Computed values

Compound  System  Functional  Remark  C_Q(¹¹⁵In) [MHz]  η_Q
amorphous InGaZnO4 quenched at 270 K/ps  In atom (bonded to 6 O; 2.57 Å from the defect) at an O vacancy holding one H (charge -1; as H on metal; the missing O was bonded to 2 In and 1 Ga; nearest metals Zn at 1.7 Å, In at 2.0 Å, In at 2.5 Å, Zn at 3.0 Å and Ga at 3.5 Å)  r²SCAN  such values missed their lab check, which had only other elements; a learned potential made the glass; it may ionize in a larger cell; metals trap two of the electrons, and in HSE06 such forms are almost never as stable as charge +1; the sign means little, as η is near 1  -305  0.99